DFT results

At the PBE0-D3(BJ)//ωB97X-D3(BJ) level, the gas-phase ligand exchange Ta((CH3)3CN)(N(CH3)2)3 + AlH3 → TaH((CH3)3CN)(N(CH3)2)2 + AlH2(N(CH3)2) (remark: not checked against measurements) shows an enthalpy change of the reaction at 298 K of -7.1 kJ mol⁻¹.

At the ωB97M(2)//PBE0-D3(BJ) level, the gas-phase reaction Ti(OMe)3(OEt) → Ti(OH)(OMe)3 + C2H4 (remark: not checked against measurements) shows a reaction enthalpy ΔHr at T = 298 K of 67.1 kJ mol⁻¹.

According to ωB97M(2)//PBE0-D3(BJ), the gas-phase reaction cyclo[C(CH(CH3)2)CH2CH2CH(CH3)CH2CH] → cyclo[C(CHCH3)CH2CH2CH(CH3)CH2CH] + CH3 has a reaction enthalpy ΔrH at T = 298 K of 320.0 kJ mol⁻¹.

At the CCSD(T)//PBE0-D3(BJ) level, the gas-phase reaction Pt(MeCp)(CH3)3 → Pt(MeCp)(CH3)2 + CH3 (remark: not checked against measurements) shows a reaction enthalpy ΔrH at T = 298 K of 226.8 kJ mol⁻¹.

At the rev-vdW-DF2//PBE0-D3(BJ) level, the gas-phase reaction CH3NCHC(CH2)OH → CH3NCHCCH + H2O (remark: not checked against measurements) shows a reaction enthalpy ΔrH at T = 298 K of 168.1 kJ mol⁻¹.

At the ωB97M(2)//PBE0-D3(BJ) level, the gas-phase reaction Mg(NHtBu)2 → Mg(NH2)(NHtBu) + Me2C=CH2 (remark: not checked against measurements) shows a reaction enthalpy ΔHr at T = 298 K of 65.0 kJ mol⁻¹.

At the rev-vdW-DF2//PBE0-D3(BJ) level, the gas-phase reaction Mo(CO)6 → Mo(CO)5 + CO (remark: the same calculation in ωB97M-V missed its lab check) shows a reaction enthalpy ΔrH at T = 298 K of 167.5 kJ mol⁻¹.

According to RPBE//PBE0-D3(BJ), the gas-phase reaction SiO → O + Si (remark: not checked against measurements) has a reaction enthalpy ΔrH at T = 298 K of 778.1 kJ mol⁻¹.

At the RPBE//PBE0-D3(BJ) level, the gas-phase reaction Ti(N(CH3)2)2Cl2 → Ti(N(CH3)2)2Cl + Cl (remark: not checked against measurements) shows a reaction enthalpy ΔrH at T = 298 K of 421.8 kJ mol⁻¹.

At the CCSD(T)//PBE0-D3(BJ) level, the gas-phase reaction TiCp(OMe)3 + HF → TiF(OMe)3 + CpH (remark: not checked against measurements) shows a reaction enthalpy ΔHr at T = 298 K of -34.4 kJ mol⁻¹.

According to ωB97M(2)//PBE0-D3(BJ), the gas-phase reaction TiI4 + HF → TiFI3 + HI (remark: not checked against measurements) has a reaction enthalpy ΔHr at T = 298 K of -7.8 kJ mol⁻¹.

According to PBE0-D3(BJ)//ωB97X-D3(BJ), the protonolysis reaction WO2Cl2(g) + HI(g) → WO2ClI(g) + HCl(g) (remark: the same calculation in ωB97M-V missed its lab check on transition metals' reaction enthalpies) has an enthalpy change of the reaction at 298 K of 1.9 kJ mol⁻¹.

At the rev-vdW-DF2//PBE0-D3(BJ) level, the gas-phase reaction Si3H8 → SiH3SiH + SiH4 shows a reaction enthalpy ΔrH at T = 298 K of 222.9 kJ mol⁻¹.

At the RPBE//PBE0-D3(BJ) level, the gas-phase reaction Al(CH3O)Cl2 → AlCl2 + CH3O (remark: not checked against measurements) shows a reaction enthalpy ΔrH at T = 298 K of 402.4 kJ mol⁻¹.

According to ωB97M-V//PBE0-D3(BJ), the gas-phase reaction InCl2(OEt) → InHCl2 + MeCHO (remark: not checked against measurements) has a reaction enthalpy ΔHr at T = 298 K of 69.1 kJ mol⁻¹, a reaction Gibbs energy, ΔrG, at T = 298 K and p = 1 bar of 20 kJ mol⁻¹, a reaction Gibbs energy, ΔrG, at T = 500 K and p = 1 bar of -16 kJ mol⁻¹ and a reaction Gibbs energy, ΔrG, at T = 700 K and p = 1 bar of -52 kJ mol⁻¹.

At the PBE0-D3(BJ) level, the gas-phase reaction Ta(OMe)5 + H2S → Ta(OMe)4(SH) + MeOH (remark: not checked against measurements) shows a reaction enthalpy ΔHr at T = 298 K of 11.7 kJ mol⁻¹ and a reaction entropy at a temperature of 298 K and a pressure of 1 bar of 16 J/(mol K).

At the CCSD(T)//PBE0-D3(BJ) level, the gas-phase reaction Ti(N(CH3)2)2Cl2 → Ti(N(CH3)2)Cl2 + N(CH3)2 (remark: not checked against measurements) shows a reaction enthalpy ΔrH at T = 298 K of 330.7 kJ mol⁻¹.

At the CCSD(T)//PBE0-D3(BJ) level, the gas-phase reaction Zn(OiPr)2 → Zn(OH)(OiPr) + propene (remark: not checked against measurements) shows a reaction enthalpy ΔHr at T = 298 K of 59.0 kJ mol⁻¹.

According to r2SCAN-D4//ωB97X-D3(BJ), gas-phase silyl group transfer between MoCl4 and SiH4 producing Mo(SiH3)Cl3 and HCl (remark: not checked against measurements) has an enthalpy change of the reaction at 298 K of 87.0 kJ mol⁻¹.

At the PBE0-D3(BJ)//ωB97X-D3(BJ) level, gas-phase silyl group transfer between SiH2I2 and Si2H6 producing SiH3SiHI2 and SiH4 (remark: not checked against measurements) shows an enthalpy change of the reaction at 298 K of -9.4 kJ mol⁻¹.

At the r2SCAN-D4//ωB97X-D3(BJ) level, the gas-phase abstraction GeCl2 + H → GeCl + HCl shows an enthalpy change of the reaction at 298 K of -17.3 kJ mol⁻¹.

According to PBE0-D3(BJ)//ωB97X-D3(BJ), the protonolysis reaction MoO2F2(g) + HCOOH(g) → MoO2(HCOO)F(g) + HF(g) (remark: the same calculation in ωB97M-V missed its lab check on transition metals' reaction enthalpies) has an enthalpy change of the reaction at 298 K of 17.8 kJ mol⁻¹.

According to r2SCAN-D4//ωB97X-D3(BJ), the bimolecular gas-phase exchange Al(CH3)2Cl + Al(C2H5)3 → Al(C2H5)(CH3)2 + Al(C2H5)2Cl (remark: not checked against measurements) has an enthalpy change of the reaction at 298 K of -1.1 kJ mol⁻¹.

At the PBE0-D3(BJ)//ωB97X-D3(BJ) level, the gas-phase silylation ScBr3 + Si2H6 → Sc(SiH3)Br2 + SiH3Br (remark: not checked against measurements) shows an enthalpy change of the reaction at 298 K of 137.4 kJ mol⁻¹.

At the ωB97M(2)//PBE0-D3(BJ) level, the gas-phase reaction Al(OiPr)3 → AlH(OiPr)2 + Me2CO (remark: not checked against measurements) shows a reaction enthalpy ΔHr at T = 298 K of 173.3 kJ mol⁻¹.

At the ωB97M-V//ωB97X-D3(BJ) level, the bimolecular gas-phase exchange SiF4 + BH3 → SiHF3 + BH2F (remark: not checked against measurements) shows an enthalpy change of the reaction at 298 K of -6.5 kJ mol⁻¹, a ΔrG(100 °C, 1 bar) of -17.1 kJ mol⁻¹, a ΔrG(200 °C, 1 bar) of -19.7 kJ mol⁻¹, a ΔrG(300 °C, 1 bar) of -22.2 kJ mol⁻¹ and a ΔrG(400 °C, 1 bar) of -24.6 kJ mol⁻¹.

According to PBE0-D3(BJ)//ωB97X-D3(BJ), the gas-phase ligand exchange Ru(EtCp)2 + Al(CH3)3 → Ru(EtCp)(CH3) + Al(EtCp)(CH3)2 (remark: not checked against measurements) has an enthalpy change of the reaction at 298 K of 296.4 kJ mol⁻¹.

According to optB88-vdW//PBE0-D3(BJ), the gas-phase reaction Ir(MeCp)(chd) → IrH(chd) + cyclo[C(CH2)CHCHCHCH] (chd: 1,3-cyclohexadiene) (remark: not checked against measurements) has a reaction enthalpy ΔrH at T = 298 K of 318.6 kJ mol⁻¹.

According to PW6B95-D3(BJ)//ωB97X-D3(BJ), the gas-phase reaction WF6 + C6H5OH → W(OC6H5)F5 + HF (second reactant: a molecular model of a phenolic hydroxyl; surface modeled: an oxidised carbon mask, or a resist) (remark: not checked against measurements) has an enthalpy change of the reaction at 298 K of -13.8 kJ mol⁻¹.

According to ωB97M(2)//PBE0-D3(BJ), the gas-phase reaction SiH3OCH(CH2N(CH3)2)(CH3) → SiH3OCH(CH2NCH3)(CH3) + CH3 (remark: not checked against measurements) has a reaction enthalpy ΔrH at T = 298 K of 336.3 kJ mol⁻¹.

According to RPBE//PBE0-D3(BJ), the gas-phase reaction cyclo[CH(CH(CH3)2)CH2CH2CH(CH3)CH2CH2] → cyclo[CH(CH3)CH2CH2CH(CHCH3)CH2CH2] + CH3 (remark: not checked against measurements) has a reaction enthalpy ΔrH at T = 298 K of 302.5 kJ mol⁻¹.

At the ωB97M-V//ωB97X-D3(BJ) level, gas-phase silyl group transfer between AlH(CH3)2 and SiH2Cl2 producing AlH(SiHCl2)(CH3) and CH4 (remark: not checked against measurements) shows an enthalpy change of the reaction at 298 K of 1.7 kJ mol⁻¹, a ΔrG(100 °C, 1 bar) of 4.4 kJ mol⁻¹, a ΔrG(200 °C, 1 bar) of 5.8 kJ mol⁻¹, a ΔrG(300 °C, 1 bar) of 7.4 kJ mol⁻¹ and a ΔrG(400 °C, 1 bar) of 9.1 kJ mol⁻¹.